DFT results

| Compound | Symmetry | Functional | Remark | Result | experimental value |
|---|---|---|---|---|---|
| RbCdAs | P4/nmm | PBEsol | - | Hill-averaged shear modulus G_H 15.43 GPa; E_VRH 38.57 GPa; second-order elastic constant C11 62.94 GPa; second-order elastic constant C12 11.79 GPa; second-order elastic constant C13 14.32 GPa; second-order elastic constant C33 33.29 GPa | - |
| Sr2PtSe | R-3m | PET-MAD-S 1.6+D3(BJ) (machine-learned potential) | - | Hill-averaged shear modulus G_H 27.65 GPa; E_VRH 68.99 GPa; second-order elastic constant C11 79.18 GPa; second-order elastic constant C12 24.11 GPa; second-order elastic constant C13 32.15 GPa; second-order elastic constant C33 74.76 GPa | - |
| Hf2MoFe | Fm-3m | MACE-MPA-0 (machine-learned potential) | - | Hill-averaged shear modulus G_H 82.48 GPa; E_VRH 213.5 GPa; second-order elastic constant C11 319.1 GPa; second-order elastic constant C12 99.99 GPa; second-order elastic constant C44 68.13 GPa; ν_VRH 0.294 | - |
| Rh5Pb | R32 | MACE-MPA-0 (machine-learned potential) | - | Hill-averaged shear modulus G_H 64.73 GPa; E_VRH 175.1 GPa; second-order elastic constant C11 302.5 GPa; second-order elastic constant C12 161.1 GPa; second-order elastic constant C13 137.6 GPa; second-order elastic constant C33 300.7 GPa | - |
| HfTiO4 | Pmn21 | PBEsol | - | Hill-averaged shear modulus G_H 83.65 GPa; E_VRH 222.4 GPa; ν_VRH 0.330; isotropic aggregate V_P 6.165 km/s; S-wave velocity of the polycrystalline material 3.108 km/s | - |
| Ag2HgGeTeSSe2 | P1 | MACE-MPA-0 (machine-learned potential) | - | Hill-averaged shear modulus G_H 8.75 GPa; E_VRH 23.89 GPa; highest Gamma-point phonon wavenumber of the calculated cell 321.5 cm-1; Ag2HgGeS2Se2–Ag2HgGeTe2Se2 mixing energy (C2 endmembers as reference) 6.284 meV/atom; ν_VRH 0.365; isotropic aggregate V_P 2.636 km/s | - |
| InGa6P7 | I-4m2 | PET-MAD-S 1.6 (machine-learned potential) | - | Hill-averaged shear modulus G_H 46.50 GPa; E_VRH 115.9 GPa; second-order elastic constant C11 146.7 GPa; second-order elastic constant C12 25.99 GPa; second-order elastic constant C13 55.15 GPa; second-order elastic constant C33 120.1 GPa | - |
| InGaAlP3 | Cc | GFN1-xTB (tight binding) | - | Hill-averaged shear modulus G_H 34.42 GPa; E_VRH 89.03 GPa; ν_VRH 0.293; Vickers hardness (empirical model) 5.197 GPa; isotropic aggregate V_P 5.677 km/s; S-wave velocity of the polycrystalline material 3.069 km/s | - |
| MgGaP | P4/nmm | SevenNet-l3i5 (machine-learned potential) | - | Hill-averaged shear modulus G_H 19.95 GPa; E_VRH 53.30 GPa; second-order elastic constant C11 84.69 GPa; second-order elastic constant C12 63.40 GPa; second-order elastic constant C13 30.70 GPa; second-order elastic constant C33 76.70 GPa | - |
| Cd2HgS2Te | I-4m2 | SevenNet-l3i5 (machine-learned potential) | - | Hill-averaged shear modulus G_H 13.13 GPa; E_VRH 35.85 GPa; second-order elastic constant C11 67.08 GPa; second-order elastic constant C12 28.69 GPa; second-order elastic constant C13 38.96 GPa; second-order elastic constant C33 51.45 GPa | - |
| WMoPt4 | P4/mmm | EAM (force field) | - | Hill-averaged shear modulus G_H 38.31 GPa; E_VRH 108.0 GPa; second-order elastic constant C11 261.7 GPa; second-order elastic constant C12 144.5 GPa; second-order elastic constant C13 186.7 GPa; second-order elastic constant C33 218.1 GPa | - |
| BaCuGa2 | R-3m | PET-OMat-S (machine-learned potential) | - | Hill-averaged shear modulus G_H 22.79 GPa; E_VRH 58.04 GPa; second-order elastic constant C11 85.69 GPa; second-order elastic constant C12 31.40 GPa; second-order elastic constant C13 22.57 GPa; second-order elastic constant C33 65.06 GPa | - |
| CaO | P63/mmc | PET-OMAD-S (machine-learned potential) | - | Hill-averaged shear modulus G_H 66.90 GPa; E_VRH 167.0 GPa; second-order elastic constant C11 212.4 GPa; second-order elastic constant C12 75.07 GPa; second-order elastic constant C13 23.55 GPa; second-order elastic constant C33 329.6 GPa | CaO (Fm-3m): Young's modulus 200 GPa (ceramic); CaO (rock salt, Fm-3m): shear modulus 81.4 GPa (298 K, Hill average of single-crystal constants, ultrasonic pulse) |
| Sc6YN7 | I4/mmm | PET-OMAD-S (machine-learned potential) | - | Hill-averaged shear modulus G_H 154.8 GPa; E_VRH 367.0 GPa; second-order elastic constant C11 403.3 GPa; second-order elastic constant C12 89.39 GPa; second-order elastic constant C13 88.16 GPa; second-order elastic constant C33 409.4 GPa | - |
| LaZrCu2Sb2 | P-3m1 | PBEsol | - | Hill-averaged shear modulus G_H 54.92 GPa; E_VRH 139.1 GPa; second-order elastic constant C11 194.1 GPa; second-order elastic constant C12 73.47 GPa; second-order elastic constant C13 70.63 GPa; second-order elastic constant C33 110.5 GPa | - |
| Co2GeS4 | I-42m | PET-OMat-S (machine-learned potential) | doubtful: it relaxed to a cell whose proportions differ from the given one's by over 8% | Hill-averaged shear modulus G_H 16.22 GPa; E_VRH 42.95 GPa; ν_VRH 0.324; isotropic aggregate V_P 3.953 km/s; S-wave velocity of the polycrystalline material 2.018 km/s; Debye temperature from elastic constants 252.4 K | - |
| Y3CoAl3Sn2 | P-62m | MACE-MPA-0 (machine-learned potential) | - | Hill-averaged shear modulus G_H 48.31 GPa; E_VRH 120.3 GPa; second-order elastic constant C11 117.2 GPa; second-order elastic constant C12 50.44 GPa; second-order elastic constant C13 54.51 GPa; second-order elastic constant C33 162.9 GPa | - |
| HfSi2C3 | Pmm2 | PBEsol | - | Hill-averaged shear modulus G_H 68.50 GPa; E_VRH 183.4 GPa; ν_VRH 0.338; isotropic aggregate V_P 6.710 km/s; S-wave velocity of the polycrystalline material 3.317 km/s | - |
| Zn4Hf4Bi3Sb | I4mm | PET-OMAD-S (machine-learned potential) | - | Hill-averaged shear modulus G_H 36.72 GPa; E_VRH 95.16 GPa; highest Gamma-point phonon wavenumber of the calculated cell 172.8 cm-1; ZnHfBi–ZnHfSb mixing energy (P4/nmm endmembers as reference) 3.008 meV/atom; ν_VRH 0.296; isotropic aggregate V_P 3.376 km/s | - |
| Sc3In2N5 | C2/m | PBEsol | - | Hill-averaged shear modulus G_H 120.8 GPa; E_VRH 301.4 GPa; ν_VRH 0.247; isotropic aggregate V_P 7.640 km/s; S-wave velocity of the polycrystalline material 4.429 km/s | - |
| Y6Al2C | Fm-3m | SevenNet-l3i5 (machine-learned potential) | - | Hill-averaged shear modulus G_H 18.01 GPa; E_VRH 48.75 GPa; second-order elastic constant C11 72.92 GPa; second-order elastic constant C12 46.70 GPa; second-order elastic constant C44 22.28 GPa; ν_VRH 0.353 | - |
| CsK3H4O4 | P1 | r2SCAN | - | Hill-averaged shear modulus G_H 11.10 GPa; E_VRH 28.74 GPa; highest Gamma-point phonon wavenumber of the calculated cell 3647 cm-1; CsHO–KHO mixing energy (Cmc21 endmembers as reference) 22.35 meV/atom; ν_VRH 0.295; isotropic aggregate V_P 3.622 km/s | - |
| CuSi2P3 | Imm2 | PET-OMat-S+D3(BJ) (machine-learned potential) | - | Hill-averaged shear modulus G_H 52.27 GPa; E_VRH 133.9 GPa; ν_VRH 0.281; isotropic aggregate V_P 7.143 km/s; S-wave velocity of the polycrystalline material 3.942 km/s; Debye temperature from elastic constants 503.8 K | - |
| ZrGeSiN4 | Imma | PET-OMat-S (machine-learned potential) | - | Hill-averaged shear modulus G_H 131.0 GPa; E_VRH 322.8 GPa; ν_VRH 0.232; isotropic aggregate V_P 8.363 km/s; S-wave velocity of the polycrystalline material 4.939 km/s; Debye temperature from elastic constants 733.5 K | - |